Computed values

[rev-vdW-DF2] H2O (dihydrogen monoxide) (Cmc21): relative energy E_rel (reference: I41/amd structure) = -26.45 meV atom⁻¹
[DFT (PBE)] CaZnO2 (R-3m) (remark: doubtful: it includes the strain energy of another functional's geometry): relative energy E_rel (reference: I41/amd structure) = 21.64 meV atom⁻¹